{"formula": "InAlPAs", "sg": "P3m1", "xc": "AFQMC", "cohesive energy [eV/atom]": 3.626}
{"formula": "tetragonal carbon dioxide (CO2)", "sg": "P4_2/mnm", "case": "starting from the P41212 structure", "xc": "AFQMC", "cohesive energy [eV/atom]": 5.692}
{"formula": "rhombohedral KHCl2", "sg": "R-3m", "xc": "AFQMC", "cohesive energy [eV/atom]": 2.862}
{"formula": "K2CP2", "sg": "C2/m", "xc": "AFQMC", "cohesive energy [eV/atom]": 3.442}